Simulation summary

Calculations on TiSi2O6 (space group Cc, #9) with DFT (r2SCAN) yield a theoretical E_gap of 4.85 eV. With hybrid DFT (HSE06), we obtain for Se substituting for C (4-fold site) in Al8C3N4 (space group R-3m) (1 in 12) an electronic DOS in a window of about ±0.4 eV centered on the Fermi energy of 0.047 states/eV per atom.